DFT results

* Pu2TaRh9 (P-3m1), (0001)-oriented surface, 13.6 Å thick film: r2SCAN work function Φ 3.92 eV
* YAg8Al4 (C2/m), aluminum-site indium (In_Al), substitution level 1/8: HSE06 ΔE_sub 0.45 eV